First-principles data

We ran r2SCAN on a (010)-oriented surface of Zn₂(NH₂)F₃ (space group No. 4) and found that its surface energy is 0.4 J m-2. We ran LDA on Sr16Hf15TeO48 (space group P1) (compare: mixture) and found that its band gap calculated within the local density approximation is 2.52 eV. We ran r2SCAN on a (111)-oriented surface of Ti₂Al₅Ge (space group No. 115) and found that its vacuum work function is 4.2 eV. We ran r2SCAN on V₂C (space group No. 164) and found that its enthalpy of formation is -0.6 eV/atom. Experiment gives V2C (phase not stated) a formation enthalpy of -147.4 kJ/mol. When Co₂GaAl (space group No. 225) is calculated with r2SCAN, the net magnetic moment μ is 0.0 μ_B/atom. We ran r2SCAN on Cu13Ta6Nb6O36 (space group C2/m) and found that its ρ_calc is 6.03 g/cc, its E_hull (compound itself excluded from the hull) is 60 meV/atom, its cohesion energy is 6.07 eV/atom and its density of states at the Fermi energy is 0.17 per eV per atom. We ran r²SCAN+D4 on Lu₂Se₃ (space group No. 12) and found that its volume is 27 Å^3/atom. When RhPdZnBi (space group No. 63) is calculated with PBEsol, the shear modulus G is 45 GPa and the modulus of elasticity is 122 GPa.